First-principles data

[r²SCAN+rVV10] SiCl4(ads) on bare α-phase Al2O3(0001), associative (non-dissociative) adsorption at 0.73 nm⁻² (remark: at best metastable, as a reacted form is lower in r2SCAN+rVV10): E_def(surface) = 0.11 eV, ΔE_def of the adsorbate = 0.06 eV, adsorbate-slab interaction energy, excluding deformation energies = -0.88 eV, nonlocal correlation contribution to the adsorption energy (dispersion) = -0.34 eV, ΔZPE_ads = 0.02 eV, highest harmonic wavenumber of the adsorbate = 641 1/cm
[r²SCAN+rVV10] NH2 adsorbed on TiN(111), with a full layer of O in the places of the next N, and H on one O in three, coverage 1.08 per nm², intact (remark: an idealized termination; at best metastable, as a reacted form is lower in r2SCAN+rVV10; a bond of the surface opens): E_def(surface) = 2.63 eV, ΔE_def of the adsorbate = 0.04 eV, adsorbate-slab interaction energy, excluding deformation energies = -4.71 eV, nonlocal correlation contribution to the adsorption energy (dispersion) = 0.00 eV, ΔZPE_ads = 0.15 eV, highest harmonic wavenumber of the adsorbate = 3623 1/cm
[r²SCAN+rVV10] Si(OEt)4 adsorbed on bare rutile TiO2(110), associative (non-dissociative) adsorption at 0.87 nm⁻² (remark: at best metastable, as a reacted form is lower in r2SCAN+rVV10): E_def(surface) = 0.46 eV, ΔE_def of the adsorbate = 0.43 eV, adsorbate-slab interaction energy, excluding deformation energies = -3.02 eV, nonlocal correlation contribution to the adsorption energy (dispersion) = -0.88 eV
[r²SCAN+rVV10] CO2 on the fully Si–H terminated Si(110) surface, associative (non-dissociative) adsorption at 0.80 nm⁻²: E_def(surface) = 0.00 eV, ΔE_def of the adsorbate = 0.00 eV, adsorbate-slab interaction energy, excluding deformation energies = -0.15 eV, nonlocal correlation contribution to the adsorption energy (dispersion) = -0.09 eV, ΔZPE_ads = 0.01 eV, highest harmonic wavenumber of the adsorbate = 2404 1/cm